| crystal | symmetry | functional | result |
|---|---|---|---|
| Co$_4$AuAl$_5$ | P4/mmm | r2SCAN with spin–orbit coupling | magnetocrystalline anisotropy K 0.023 MJ/m³; magnetic anisotropy energy (MAE) 0.0044 meV per magnetic atom |
| TaCoAu$_2$ | P4mm | r2SCAN with spin–orbit coupling | magnetocrystalline anisotropy K 0.27 MJ/m³; magnetic anisotropy energy (MAE) 0.11 meV per magnetic atom |
| TiVCrFe | P4mm | r2SCAN with spin–orbit coupling | magnetocrystalline anisotropy K 0.046 MJ/m³; magnetic anisotropy energy (MAE) 0.0051 meV per magnetic atom; magnetic anisotropy field H$_K$ 0.43 T; hardness parameter κ 0.90; upper bound on (BH)_max 14 kJ/m³ |
| Hf$_3$Co$_8$Zn | R3m | r2SCAN with spin–orbit coupling | magnetocrystalline anisotropy K 0.87 MJ/m³; magnetic anisotropy energy (MAE) 0.11 meV per magnetic atom; magnetic anisotropy field H$_K$ 3.2 T; hardness parameter κ 1.52; upper bound on (BH)_max 94 kJ/m³ |
| MoCo$_2$Zn | P4/mmm | r2SCAN with spin–orbit coupling | magnetocrystalline anisotropy K 0.71 MJ/m³; magnetic anisotropy energy (MAE) 0.11 meV per magnetic atom |
| YCo$_2$Al | Pmma | r2SCAN with spin–orbit coupling | magnetocrystalline anisotropy K 0.67 MJ/m³; magnetic anisotropy energy (MAE) 0.14 meV per magnetic atom; magnetic anisotropy field H$_K$ 3.0 T; hardness parameter κ 1.62; upper bound on (BH)_max 64 kJ/m³ |
| Ni2IrCu | Cmmm | r2SCAN with spin–orbit coupling | magnetocrystalline anisotropy K 1.62 MJ/m³; magnetic anisotropy energy (MAE) 0.16 meV per magnetic atom; magnetic anisotropy field H$_K$ 13 T; hardness parameter κ 4.45; upper bound on (BH)_max 20 kJ/m³ |
| FeNi$_3$Cu | P2$_1$/m | r2SCAN with spin–orbit coupling | magnetocrystalline anisotropy K 0.088 MJ/m³; magnetic anisotropy energy (MAE) 0.0076 meV per magnetic atom |
| ScMnAu$_4$ | P4/mmm | r2SCAN with spin–orbit coupling | magnetocrystalline anisotropy K 0.63 MJ/m³; magnetic anisotropy energy (MAE) 0.42 meV per magnetic atom |
| Sr$_2$FeGeN | P2$_1$/m | r2SCAN with spin–orbit coupling | magnetocrystalline anisotropy K 0.30 MJ/m³; magnetic anisotropy energy (MAE) 0.22 meV per magnetic atom |
| CaFe2Si3 | Cmcm | r2SCAN with spin–orbit coupling | magnetocrystalline anisotropy K 0.058 MJ/m³; magnetic anisotropy energy (MAE) 0.016 meV per magnetic atom |
| Mn$_2$Ni$_9$Ga | P4/mmm | r2SCAN with spin–orbit coupling | magnetocrystalline anisotropy K -0.12 MJ/m³; magnetic anisotropy energy (MAE) -0.0096 meV per magnetic atom |
| V$_5$Mn$_4$Ir | P4/mmm | r2SCAN with spin–orbit coupling | magnetocrystalline anisotropy K 2.42 MJ/m³; magnetic anisotropy energy (MAE) 0.23 meV per magnetic atom |
| MoCoIr2 | Amm2 | r2SCAN with spin–orbit coupling | magnetocrystalline anisotropy K 0.79 MJ/m³; magnetic anisotropy energy (MAE) 0.27 meV per magnetic atom |
| GdGeSbO$_6$ | P312 | r2SCAN with spin–orbit coupling | magnetocrystalline anisotropy K -0.024 MJ/m³; magnetic anisotropy energy (MAE) -0.017 meV per magnetic atom |
| NbNi$_5$Pt$_2$ | Pbam | r2SCAN with spin–orbit coupling | magnetocrystalline anisotropy K 0.061 MJ/m³; magnetic anisotropy energy (MAE) 0.013 meV per magnetic atom |
| CaFe2Ge2 | C2/m | r2SCAN with spin–orbit coupling | magnetocrystalline anisotropy K 0.11 MJ/m³; magnetic anisotropy energy (MAE) 0.029 meV per magnetic atom |
| Sr$_2$MnPt$_3$As$_4$ | P$\bar{4}$m2 | r2SCAN with spin–orbit coupling | magnetocrystalline anisotropy K 0.0061 MJ/m³; magnetic anisotropy energy (MAE) 0.0077 meV per magnetic atom |
| V$_6$CrGa | Amm2 | r2SCAN with spin–orbit coupling | magnetocrystalline anisotropy K 0.020 MJ/m³ |
| Ni$_2$PdPt$_3$ | P4/mmm | r2SCAN with spin–orbit coupling | magnetocrystalline anisotropy K 0.45 MJ/m³; magnetic anisotropy energy (MAE) 0.11 meV per magnetic atom |
| YNbNi10 | Pmmm | r2SCAN with spin–orbit coupling | magnetocrystalline anisotropy K 0.0053 MJ/m³; magnetic anisotropy energy (MAE) 0.0005 meV per magnetic atom |
| NbFe4Al3 | P4/mmm | r2SCAN with spin–orbit coupling | magnetocrystalline anisotropy K -0.089 MJ/m³; magnetic anisotropy energy (MAE) -0.014 meV per magnetic atom |
| MnPd$_3$Al$_2$ | P4/mmm | r2SCAN with spin–orbit coupling | magnetocrystalline anisotropy K -0.23 MJ/m³; magnetic anisotropy energy (MAE) -0.12 meV per magnetic atom |
| Mn$_2$Fe$_7$ | P$\bar{3}$m1 | r2SCAN with spin–orbit coupling | magnetocrystalline anisotropy K -0.10 MJ/m³; magnetic anisotropy energy (MAE) -0.0080 meV per magnetic atom |